Computed values

Calculations on a thin (001)-oriented layer of InTi (t_film ≈ 10 Å, surface ∥ parent {10-10}_hex, Cd replacing the outermost In) with HSE06 yield a calculated bandgap of 0.00 eV.
With BEEF-vdW, we obtain for a (11-20) slab of CuRh₃ (space group R-3m) (film thickness 4.0 Å) a calculated bandgap of 0.00 eV.
With r²SCAN, we obtain for GaMg (space group Cmcm) a calculated bandgap of 0.00 eV.
With HSE06, we obtain for a thin (100)-oriented layer of GePtSi₂Zr₂ (thickness ≈ 8 Å, indices referred to the ordered cell, Sn substituted for the outermost Ge) a calculated bandgap of 0.00 eV.